Calculated properties

PbRa2 [Pnma, No. 62] by r²SCAN with spin-orbit coupling => electronic band gap (r2SCAN meta-GGA, SOC included) 0.00 eV
Sc2Te3 (scandium sesquitelluride) [C2/m, No. 12] by r²SCAN with spin-orbit coupling => electronic band gap (r2SCAN meta-GGA, SOC included) 0.00 eV
PbSr2 [P63/mmc, No. 194] by r²SCAN with spin-orbit coupling => electronic band gap (r2SCAN meta-GGA, SOC included) 0.00 eV
TlNaO2 [I-42d, No. 122] by r²SCAN with spin-orbit coupling => electronic band gap (r2SCAN meta-GGA, SOC included) 0.71 eV